DFT results

[optB88-vdW//rev-vdW-DF2] Al(N(CH3)2)(CH3)2 adsorbed on Mo(110) (remark: the same calculation in rev-vdW-DF2 missed its lab check; some starts fell apart, so it may be short-lived): adsorption energy ΔE_ads (exothermic negative) = -2.42 eV, E_form using solid Al and CH4, NH3 and H2 gases as references = 0.19 eV
[RPBE-D3//r2SCAN+rVV10] W(CO)6/Si(100)-p(2×2), clean surface with buckled dimers, coverage 0.85 per nm², intact (remark: the same calculation in r2SCAN+rVV10 missed its lab check; at best metastable, as a reacted form is lower in r2SCAN+rVV10): adsorbate binding energy E_b (more negative = stronger binding) = -0.13 eV
[rev-vdW-DF2] NF3 on p(2×2)-O/Ir(111), 0.25 ML O in fcc hollows, coverage 0.98 per nm², intact (remark: not checked against measurements; at best metastable, as a reacted form is lower in r2SCAN+rVV10): adsorbate binding energy E_b (more negative = stronger binding) = -0.42 eV
[r2SCAN+rVV10] Mo(CO)6 precursor or reactant on an unpassivated monoclinic HfO2(-111) surface, coverage 0.76 per nm², intact (remark: not checked against measurements): adsorbate binding energy E_b (more negative = stronger binding) = -1.53 eV
[RPA+rSE@PBEsol//r2SCAN+rVV10] HNMe2 adsorbed on hydroxylated α-Al2O3(0001), with 15.3 bridging OH per nm², coverage 0.73 per nm², intact (remark: not checked against measurements): adsorbate binding energy E_b (more negative = stronger binding) = -0.58 eV
[r2SCAN+rVV10] Cr(CO)6 on Ru(0001)-(1×1)-H with H in fcc hollow sites, coverage 0.99 per nm², intact (remark: not checked against measurements): adsorbate binding energy E_b (more negative = stronger binding) = -0.45 eV
[RPBE-D3//r2SCAN+rVV10] Ti(OiPr)4 adsorbed on 4H-SiC(0001), with one H on each top Si atom, coverage 0.64 per nm², intact (remark: not checked against measurements): adsorbate binding energy E_b (more negative = stronger binding) = -0.78 eV
[rev-vdW-DF2] SiH4 on Co(0001)-(1×1)-H with H in fcc hollow sites, coverage 1.19 per nm², intact (remark: not checked against measurements): adsorbate binding energy E_b (more negative = stronger binding) = -0.19 eV
[HSE06-D3//r2SCAN+rVV10] AlMe2Cl adsorbed on bare zinc-blende ZnS(110), coverage 0.82 per nm², intact (remark: the same calculation in r2SCAN+rVV10 missed its lab check; counts from the monomer, though the vapour can be largely dimers): adsorbate binding energy E_b (more negative = stronger binding) = -1.76 eV
[optB88-vdW//rev-vdW-DF2] Rh(acac)(CO)2 adsorbed on Rh(111) precovered with 3.8 NH per nm², 1.57 nm² cell, acac: acetylacetonate (remark: the same calculation in rev-vdW-DF2 missed its lab check on clean surfaces): adsorption energy ΔE_ads (exothermic negative) = -2.91 eV, ΔE_ads relative to the clean surface (positive = weaker adsorption) = 0.36 eV
[rev-vdW-DF2//r2SCAN+rVV10] atomic chlorine adsorbate on unpassivated GaN(10-10), coverage 1.01 per nm² (remark: not checked against measurements): adsorbate binding energy E_b (more negative = stronger binding) = -2.66 eV, binding energy relative to ½ Cl2 (negative = more stable than ½ Cl2) = -1.24 eV
[r2SCAN+rVV10//rev-vdW-DF2] CH3Cl* on Al/Ni-terminated NiAl(110) (remark: the same calculation in rev-vdW-DF2 missed its lab check): adsorption energy ΔE_ads (exothermic negative) = -0.36 eV, reaction energy to form it from the gases CH4, HCl and H2 = 0.59 eV
[r2SCAN+rVV10] pyridine adsorbate on a bare Cu(100) slab, coverage 0.99 per nm², intact (remark: this method missed its lab check): adsorbate binding energy E_b (more negative = stronger binding) = -1.21 eV
[rev-vdW-DF2//r2SCAN+rVV10] atomic Cl adsorbed on Ge(100)-(2×1), with one Cl on each dimer atom, coverage 0.78 per nm² (remark: not checked against measurements; a self-trapped state could be lower; the gap nearly closes, so it's sensitive to the cell and method; a bond of the surface opens): adsorbate binding energy E_b (more negative = stronger binding) = -1.80 eV, binding energy relative to ½ Cl2 (negative = more stable than ½ Cl2) = -0.39 eV
[r2SCAN+rVV10] OH on AlN(0001) where each top Al atom carries either NH2 (three in four) or NH3 (one in four), coverage 1.00 per nm², intact (remark: not checked against measurements; the slab has an unscreened polarization field): adsorbate binding energy E_b (more negative = stronger binding) = -0.77 eV
[ωB97M-V//r2SCAN+rVV10] SiH(NMe2)3 adsorbed on hydroxylated monoclinic ZrO2(-111), with 4.5 bridging OH per nm², coverage 0.75 per nm², intact (remark: not checked against measurements; a bond of the surface opens): adsorbate binding energy E_b (more negative = stronger binding) = -1.49 eV